| compound | symmetry | system | functional | remark | lattice thermal conductivity along the most conductive direction at 300 K (BTE, r2SCAN+U) [W/mK] | average κL at 300 K without isotope scattering (r2SCAN+U, phonon BTE) [W/mK] | BTE-calculated LTC along the a axis at 300 K using r2SCAN+U [W/mK] | lattice thermal conductivity along the b axis at 300 K (BTE, r2SCAN+U) [W/mK] | r²SCAN+U Boltzmann transport lattice thermal conductivity κ_lat along [001] at 300 K [W/mK] |
|---|---|---|---|---|---|---|---|---|---|
| orthorhombic Ni3O4 | #65 | temperature: 300 | r²SCAN+U | without scattering by spins | 35.69 | 24.65 | 18.01 | 17.46 | 35.69 |